Computed values

## Pb₃GeSi₃C₅ (space group P3m1), Bi-for-Pb substitution (site 1 of 3), site fraction 1/9
GGA-PBE results
calculated highest occupied to lowest unoccupied eigenvalue gap: 0.000 eV

## tin nitride (Sn₃N₄) (space group P31c), O-for-N substitution (site 2 of 4), site fraction 1/16
BLYP results
calculated highest occupied to lowest unoccupied eigenvalue gap: 0.000 eV

## Si₂GeSn (space group P-4m2), Ga-for-Si substitution, site fraction 1/16
DFT-LDA results
calculated highest occupied to lowest unoccupied eigenvalue gap: 0.000 eV

## brownmillerite-type Sr₂In₂O₅, P-for-O substitution (site 3 of 3), 5% P substitution
HSE06@PBE results
calculated highest occupied to lowest unoccupied eigenvalue gap: 1.260 eV
total magnetic moment per cell: 1 μB
maximum local spin moment: 0.234 μB